With r2SCAN+rVV10, we obtain for HNMe2 adsorbed on bare diamond(100), with symmetric dimers (2×1) (coverage 0.99 per nm², intact) (remark: electrons probably enter the slab's conduction band, so it's sensitive to the cell and method) a shortest N-C bond length between adsorbate and surface of 1.59 Å, a largest-magnitude change in C-N bond length on adsorption (signed) of 0.048 Å, a largest-magnitude change in C-H bond length on adsorption (signed) of -0.015 Å and a largest-magnitude change in N-H bond length on adsorption (signed) of 0.013 Å.